Computed values

the reaction Al(CH3CH(CH2)CH3)3Cl* → Al(CH3CH(CH2)CH3)2Cl* + CH3CH(CH2)CH3* on Al/Ru-terminated RuAl(110) by rev-vdW-DF2 (remark: a lower path, on which other bonds change too, may exist) -> Al-C bond length in the transition state (breaking bond) 2.30 Å, magnitude of the TS imaginary frequency with the slab atoms held fixed 394 1/cm, net Bader charge of the adsorbate at the transition state -0.40 e, ZPE correction to the forward barrier -0.06 eV